{"compound": "amorphous SiO2 surface model (OH coverage = 4.1 nm⁻²)", "system": "band of the O-H stretch of weakly hydrogen-bonded OH bonded to Hf and Si (one mode per cell) at the reacting site before the step O-H* + (O)2HfCl2* → (O)3HfCl* + HCl (earlier: HfCl4 binds at O-H and loses Cl as HCl, then the grafted group loses Cl as HCl to another O-H), 1.5 nm² surface cell", "method": "DFT-PBEsol", "remark": "not checked against measurements; one small patch, and a learned potential made the glass", "infrared intensity (per cell, field normal to the surface) [km/mol]": 90}